{"formula": "MgZnSiO4", "sg": "I2_12_12_1, orthorhombic", "xc": "SevenNet-l3i5 (machine-learned potential)", "lowest zone-center optical phonon frequency (negative if imaginary) [cm^-1]": 95.99}
{"formula": "PtNi3GeSi", "sg": "P3m1, trigonal", "xc": "PET-OMat-S (machine-learned potential)", "lowest zone-center optical phonon frequency (negative if imaginary) [cm^-1]": 81.82}
{"formula": "stannous sulfide", "case": "two-dimensional (2D) nanosheet, +3.2% uniaxial strain along the shortest lattice vector, other dimensions fixed", "xc": "LDA", "lowest zone-center optical phonon frequency (negative if imaginary) [cm^-1]": 47.21}
{"formula": "ZrNbGeSi", "sg": "R3m, rhombohedral", "xc": "PET-OMat-S (machine-learned potential)", "lowest zone-center optical phonon frequency (negative if imaginary) [cm^-1]": 149.3}
{"formula": "IrRhCo2", "sg": "Cm, monoclinic", "xc": "PET-OMat-S (machine-learned potential)", "lowest zone-center optical phonon frequency (negative if imaginary) [cm^-1]": 113.0}
{"formula": "CoNiAl2", "sg": "P4/mmm, tetragonal", "case": "under an applied pressure of 4.5 GPa", "xc": "EAM (force field)", "lowest zone-center optical phonon frequency (negative if imaginary) [cm^-1]": 181.0}
{"formula": "ordered In0.5Ga0.5N", "sg": "P-4m2, tetragonal", "case": "+1.5% strain applied along the [001] axis", "xc": "SevenNet-l3i5 (machine-learned potential)", "lowest zone-center optical phonon frequency (negative if imaginary) [cm^-1]": 144.8}
{"formula": "Zr2AgC", "sg": "P6_3/mmc, hexagonal", "xc": "PET-OMat-S (machine-learned potential)", "lowest zone-center optical phonon frequency (negative if imaginary) [cm^-1]": 37.85}
{"formula": "HfHg2", "sg": "Fd-3m", "xc": "r2SCAN", "lowest zone-center optical phonon frequency (negative if imaginary) [cm^-1]": -64.59}
{"formula": "Al3As2Sb", "sg": "P3m1, trigonal", "case": "+1% equibiaxial strain in (10-10)", "xc": "PBEsol", "lowest zone-center optical phonon frequency (negative if imaginary) [cm^-1]": 51.35}
{"formula": "cadmium sulphite", "sg": "P2_1/m, monoclinic", "xc": "PBEsol", "lowest zone-center optical phonon frequency (negative if imaginary) [cm^-1]": -80.91}
{"formula": "ordered Cd0.8Hg0.2Se", "sg": "I-4, tetragonal", "xc": "PBEsol", "lowest zone-center optical phonon frequency (negative if imaginary) [cm^-1]": 34.37}
{"formula": "PbGe2SiO8", "sg": "C2, monoclinic", "xc": "MACE-MPA-0 (machine-learned potential)", "lowest zone-center optical phonon frequency (negative if imaginary) [cm^-1]": 72.63}
{"formula": "Hf2AgCd", "sg": "P4mm, tetragonal", "xc": "PBEsol", "lowest zone-center optical phonon frequency (negative if imaginary) [cm^-1]": 91.11}
{"formula": "HfTiO4", "sg": "I-4m2", "case": "+2.4% biaxial strain in the (001) plane, other dimensions held", "xc": "LDA", "lowest zone-center optical phonon frequency (negative if imaginary) [cm^-1]": -188.2}
{"formula": "Ag2Bi", "sg": "P6/mmm", "xc": "PBE", "lowest zone-center optical phonon frequency (negative if imaginary) [cm^-1]": 21.94}
{"formula": "Sc2GaN3", "sg": "Immm, orthorhombic", "case": "+3.6% strain applied along the [100] axis", "xc": "PBEsol", "lowest zone-center optical phonon frequency (negative if imaginary) [cm^-1]": 101.6}
{"formula": "cubic Li3Bi", "sg": "Fm-3m", "case": "-2.25% uniaxial strain along [111], other dimensions held", "xc": "r2SCAN", "lowest zone-center optical phonon frequency (negative if imaginary) [cm^-1]": 156.8}
{"formula": "ZrSi", "sg": "Cmmm", "xc": "MACE-MPA-0 (machine-learned potential)", "lowest zone-center optical phonon frequency (negative if imaginary) [cm^-1]": 106.9}
{"formula": "disilver sulfide", "sg": "Cmcm, orthorhombic", "xc": "LDA", "lowest zone-center optical phonon frequency (negative if imaginary) [cm^-1]": 36.44}
{"formula": "GaBP2", "sg": "R3m, rhombohedral", "xc": "PET-OMAD-S (machine-learned potential)", "lowest zone-center optical phonon frequency (negative if imaginary) [cm^-1]": 114.5}
{"formula": "ordered Sn0.5Ge0.25Si0.25", "sg": "Pmm2, orthorhombic", "xc": "LDA", "lowest zone-center optical phonon frequency (negative if imaginary) [cm^-1]": 49.28}
{"formula": "Li6NBr3", "sg": "Fm-3m, cubic", "case": "under an applied pressure of 12 GPa", "xc": "PBEsol", "lowest zone-center optical phonon frequency (negative if imaginary) [cm^-1]": -230.0}
{"formula": "CdInAlO4", "sg": "R3m, rhombohedral", "case": "at the lattice parameters of MgInAlO4", "xc": "r2SCAN", "lowest zone-center optical phonon frequency (negative if imaginary) [cm^-1]": 55.36}